crystal	case	functional	smallest-magnitude principal component of the carbon-13 HFC tensor [MHz]	intermediate-magnitude principal value of the ¹³C hyperfine tensor [MHz]	principal ¹³C hyperfine coupling constant of largest magnitude [MHz]	core-polarization correction to the ¹³C Fermi-contact hyperfine coupling [MHz]
4H-CSi	B on the C site paired with a C-site vacancy, 4H polytype, charge 0, spin 1/2, on the quasi-cubic site of C and the quasi-cubic site of C, about C1 symmetry, nucleus: C with 4 Si at 1.85 to 1.89 Å, 1.85 Å from the atom with the most spin	HSE06	22.1	22.2	32.9	-3.15